First-principles data

rock-salt magnesium monosulfide (Fm3̄m) was studied in DD-RSH-CAM, where its calculated bandgap energy equals 4.5 eV.
Within GGA-PBE, TaOsIr₂ (P4/mmm) is found to have an enthalpy of formation of -0.5 eV atom⁻¹.
RbRuO₄ (Pnma) was studied in r²SCAN (remark: the magnetic order is undecided), where its magnetic moment equals 0.0 μB per atom.
Within r2SCAN+U, Li₄Fe₃VO₈ (Cmm2) is found to have an enthalpy of formation of -2.1 eV atom⁻¹.
Pt₅GaP (P4/mmm) was studied in r²SCAN, where its volumetric mass density equals 16.94 g/cm3, its energy above the lowest-energy combination of other phases equals -15 meV/atom, its cohesive energy E_c equals 5.44 eV atom⁻¹ and its D(E_F) equals 0.14 per eV per atom.
Within r²SCAN, Heusler Co₂TiSn (Fm3̄m) is found to have a calculated bandgap energy of 0.0 eV.
Rb₂ZnTe₂ (Ibam) was studied in r²SCAN, where its enthalpy of formation equals -1.1 eV atom⁻¹.
Within r²SCAN, MgMn₄S₈ (R3̄m) (remark: the magnetic order is undecided) is found to have a largest atom-resolved magnetic moment of 4.08 μB, a μ_0M_s of 0.20 T, an abs((N_↑ − N_↓)/(N_↑ + N_↓)) at E_F of 7 % and a lowest energy among non-FM spin configurations, referenced to FM of -20 meV per magnetic atom.
LiSc₂Al₃ (R3̄m) was studied in r²SCAN, where its magnetic moment equals 0.0 μB per atom.
Within HSE06, LiBeAlN₂ (P2₁/c) is found to have a calculated bandgap energy of 4.8 eV.
BaSrTc2O6 (P4/mmm) was studied in HSE06, where its largest atom-resolved magnetic moment equals 1.57 μB, its μ_0M_s equals 0.00 T and its lowest energy among non-FM spin configurations, referenced to FM equals -385 meV per magnetic atom.
schafarzikite-type NiSb₂O₄ was studied in r2SCAN+U, where its largest atom-resolved magnetic moment equals 1.70 μB, its μ_0M_s equals 0.00 T and its lowest energy among non-FM spin configurations, referenced to FM equals -6 meV per magnetic atom.
Within r²SCAN, Pd6BeTl2 (Fm-3m) is found to have an enthalpy of formation of -0.3 eV atom⁻¹.
Within r²SCAN, SrCu₂O₄ (Fmmm) is found to have a volumetric mass density of 4.75 g/cm3, an energy above the lowest-energy combination of other phases of 24 meV/atom and a cohesive energy E_c of 4.44 eV atom⁻¹.
SrMn₄O₈ (P1̄) was studied in r2SCAN+U, where its calculated minimum vertical gap between the valence and conduction bands equals 0.99 eV.
Within r2SCAN+U, MnWF₆ (R3̄) is found to have a magnetic moment of 0.4 μB per atom.